Calculations on tetragonal IrPt (No. 141) with r2SCAN+SOC yield a density of states within about 0.2 eV of the Fermi energy of 1.097 states/eV per atom and an average Fermi velocity of 4.053 10⁵ m/s.

With r2SCAN, we obtain for the (001) surface of Pd6AuIn5 (Immm) (6.8 Å film) a mean nearest-neighbour distance of 2.754 Å, a film thickness (nucleus to nucleus) of 5.053 Å and a shortest interatomic distance of 2.694 Å.

With r2SCAN, we obtain for neutral In_Ga (site 2 of 2) in triclinic In2Ga2Al3P7 (No. 1) (28-atom cell) a mean radial shift ⟨Δr⟩ of the defect's first neighbours (negative if inward) of 0.137 Å and a maximum change in position of a host atom of 0.157 Å.

Calculations on Cu substituting for Sn in Pb6Sn2S7Se (Pmmm) (1 in 4) with PBEsol (remark: doubtful: it includes the strain energy of another functional's geometry) yield a substitutional energy of 1.89 eV.

With SCAN+rVV10, we obtain for Ca3NiAl3Si2 (P-62m) (remark: doubtful) a density of states within about 0.2 eV of the Fermi energy of 0.435 states/eV per atom.

With r2SCAN, we obtain for the (100) surface of BaZnBiSb (I4/mmm) (11.3 Å film) a work function φ of 3.81 eV.

Calculations on Bi substituting for Te (site 2 of 2) in Ag2ZnSnSTe3 (Cm) (1 in 12) with r2SCAN+D3(BJ)-ATM (remark: doubtful: it includes the strain energy of another functional's geometry) yield a substitutional energy of 1.13 eV.

With HSE06, we obtain for the (10-11) surface plane of rhombohedral FeRh4Si2 (No. 166) (3.5 Å film) (remark: doubtful: it includes the strain energy of another functional's geometry) a surface energy of 2.03 J m-2.

Calculations on the (010) surface plane of monoclinic Ba2BiNbO6 (No. 12) (6.0 Å film) with LDA yield an ionization energy of 5.31 eV.

Calculations on the (010) surface of Mg6InBi5 (P-1) (13.1 Å film) with PBEsol yield a surface energy of 0.45 J m-2.

With HISS, we obtain for the (10-10) surface plane of hexagonal Sc6FeSe2 (No. 189) (12.7 Å film) a calculated band-gap energy of 0.00 eV.

With rev-vdW-DF2, we obtain for neutral V_Se (site 3 of 4) in triclinic Pb7SnSe8 (No. 2) (32-atom cell, from the pure elements) (remark: doubtful) an energy of formation of 2.19 eV.

Calculations on the (100) surface plane of tetragonal ordered InP0.8As0.2 (No. 82) (14.0 Å film) with PBEsol yield an ionization energy of 4.61 eV.

With SOGGA, we obtain for Li_Ca in orthorhombic CaCu2O3 (No. 59) (1 in 8) a density of states within about 0.4 eV of the Fermi energy of 0.266 states/eV per atom.

With r2SCAN, we obtain for monoclinic Ag2GaS3 (No. 9) an E_form of -0.40 eV atom⁻¹.

Calculations on monoclinic Na2Li3SbO5 (No. 8) with SCAN yield a calculated band-gap energy of 3.04 eV.